DFT results

According to rev-vdW-DF2, ordered W0.5Mo0.5O3 (space group No. 6) (biaxially strained by +1.2% in the (001) plane) has a distance from molybdenum to the furthest atom in its first coordination sphere of 2.149 Å and an out-of-plane strain normal to (001) of -1.782 %.